DFT results

Q: What does LDA give for Zn_Ir in D019 WIr3 [#194] (1 in 18) (remark: doubtful: it includes the strain energy of another functional's geometry)?
A: The substitutional energy is 0.96 eV.

Task: estimate the r2SCAN result for a (110)-oriented surface of intermetallic Y2NiZn [#123] (12.1 Å film).
Answer: theoretical band gap 0.00 eV

Q: What does HSEsol give for intermetallic Ni2AuCu [#99] (remark: doubtful: the run may have ended in a false, metastable or unconverged electronic or spin state)?
A: The electronic DOS in a window of about ±0.2 eV centered on the Fermi energy is 0.375 states/eV per atom, the DOS spin polarization near EF is -45.43 % and the maximum local spin moment is 0.999 μ_B.

Q: What does SevenNet-l3i5 (machine-learned potential) give for In_Si in γ-yttrium pyrosilicate (1 in 8)?
A: The substitutional energy is 6.50 eV.